| formula | space group | system | method | remark | result |
|---|---|---|---|---|---|
| Zr8N3O2 | C2/m | (110) slab, t_film = 11.0 Å | GGA-PBEsol | - | γ_surf 2.00 J/m2 |
| Hf3ZrSe5Te3 | P1 | Nb substituting for Hf (next to 4 Se and 2 Te), 1 in 6 | PBEsol+DMFT | - | maximum dynamically screened moment of a d shell in the paramagnetic state 0.405 μB; maximum equal-time d-shell moment 1.748 μB |
| SrInAlGe2 | P3m1 | (11-20) slab, t_film = 6.5 Å | PBEsol+D3 | doubtful: it includes the strain energy of another functional's geometry | γ_surf 0.91 J/m2 |
| PtCuGa4 | P4/mmm | - | GGA-PBEsol | - | incompressibility 109 GPa |